First-principles data

Crystal  Space group  System  Method  Remark  Result
MgAlBO$_{4}$  I-4  -  r2SCAN meta-GGA  -  ΔE$_{f}$ -3.0 eV/atom
Zr7O13(TeO3)  P1  -  r2SCAN meta-GGA  -  magnetic moment per atom 0.0 μB/atom
La$_{2}$SnO  Cmcm  -  r2SCAN meta-GGA  -  density 6.18 g/cm3; energy relative to competing phases 16 meV atom⁻¹; cohesive energy (E$_{coh}$) 5.56 eV/atom; DOS at E$_{F}$ 0.09 per eV per atom
In$_{3}$GaO$_{6}$  R-3  -  r²SCAN for the defects, against the other code's G0W0 band edges  -  p-type Fermi-level pinning energy relative to the G₀W₀ valence band maximum 1.47 eV; n-type doping limit below the G0W0 CBM -1.84 eV
MgNi2VW2O12  P2/c  -  r2SCAN meta-GGA  -  V/N 10 Å³ per atom
IrCuGe$_{2}$  Pnnm  (010) slab  r2SCAN meta-GGA  on (010), next to Cu and Ir  E$_{ads}$(dissociated H$_{2}$, adjacent fragments, r2SCAN) 0.11 eV
NiPt$_{5}$GaAl  P4/mmm  -  r2SCAN meta-GGA  -  ΔE$_{f}$ -0.6 eV/atom
strontium zirconium selenide (SrZrSe$_{3}$)  Pnma  -  HSE06 hybrid DFT  -  computed band gap 0.8 eV
Cs$_{2}$SiTe$_{3}$  C2/m  -  r²SCAN+rVV10  -  V/N 44 Å³ per atom
CuCd$_{3}$InS$_{5}$  C2  -  r2SCAN meta-GGA  -  ΔE$_{f}$ -0.7 eV/atom
Ge$_{2}$TeSe  R3m  -  HSEsol  -  computed band gap 0.7 eV
MgBe2P2  P-3m1  -  r²SCAN+rVV10  -  ΔE$_{f}$ -0.6 eV/atom
LuZr$_{12}$C$_{8}$O$_{8}$  R-3m  -  r2SCAN meta-GGA  -  V/N 14 Å³ per atom
KGdSiO$_{4}$  Pnma  -  r2SCAN meta-GGA  -  elastic shear modulus 46 GPa; Young's modulus 119 GPa
MnGa$_{3}$Nb$_{11}$WO$_{36}$  P1  -  r2SCAN meta-GGA  -  ΔE$_{f}$ -2.6 eV/atom
Ta$_{4}$PtZn$_{2}$  P6/mmm  (22-41) slab  r2SCAN meta-GGA  -  work function Φ 4.3 eV
AuAl  P4/nmm  (110) slab, slab: large  RPBE  -  ΔE_O (RPBE) 0.29 eV
KBiNiO$_{3}$  P2$_{1}$/m  -  r2SCAN meta-GGA  -  density 6.07 g/cm3; energy relative to competing phases 140 meV atom⁻¹; cohesive energy (E$_{coh}$) 3.95 eV/atom
kyanite (Al$_{2}$SiO$_{5}$)  P-1  H interstitial defect  the study of a defect (r²SCAN, against HSE06's band edges)  -  E$_{form}$ (mid-gap Fermi level, growth conditions favoring the defect) 1.79 eV
S4O11  P21  -  r2SCAN meta-GGA  -  computed band gap 3.4 eV
MoRe$_{3}$Al$_{2}$  P4mm  -  r2SCAN meta-GGA  -  magnetic moment per atom 0.0 μB/atom
MgIn6Ti(BO3)8  R-3  -  HSE06 hybrid DFT  -  computed band gap including spin-orbit coupling 4.15 eV
InGa$_{3}$O$_{6}$  Cm  -  r²SCAN+rVV10  -  V/N 11 Å³ per atom
GdYFeSc$_{3}$O$_{6}$(O$_{2}$)$_{3}$  P1  -  r2SCAN meta-GGA  the magnetic order is undecided  maximum local magnetic moment 6.83 μB; magnetization 0.12 T; energy gain of the FM state over the most stable alternative spin configuration -3 meV per magnetic atom